Simulation summary

1. ScZr2InN [P4/mmm], neutral In vacancy, 30-atom cell: DFT-r2SCAN DOS near EF (about ±0.4 eV) 0.597 states/eV per atom
2. W₃Ta (010) surface [Immm], 9.0 Å film: DFT-HSE06 E_vac − EF 4.79 eV
3. GaIr₄Sc₅ [P4/mmm], neutral Ga-on-Ir antisite (site 1 of 2), 40-atom cell: DFT-HSE06 calculated ε(lowest unoccupied) − ε(highest occupied) 0.000 eV
4. Heusler ScPd2Al [Fm-3m]: vdW-DF-cx (remark: doubtful: it includes the strain energy of another functional's geometry) formation enthalpy -0.96 eV per atom
5. La3Au2As4 [C2/m], (010) surface, 8.4 Å film: DFT-r2SCAN nearest-neighbor distance averaged over all atoms 2.680 Å, height difference between the highest and lowest nuclei in the film 6.861 Å, separation of the closest pair of atoms 2.512 Å
6. Mg3WN3 [Cmcm], (001) surface, 4.4 Å film: DFT-r2SCAN CBM depth below vacuum 2.69 eV
7. CaRuO3 [R-3c]: DFT-r2SCAN (remark: doubtful) frequency of the lowest Γ-point optical mode (negative values denote imaginary frequencies) 42.48 1/cm
8. Ta2NbIr [P42/mmc], neutral Ta-on-Ir antisite, 32-atom cell, from the pure elements: DFT-HSE06 (remark: doubtful: it includes the strain energy of another functional's geometry) energy of formation 2.20 eV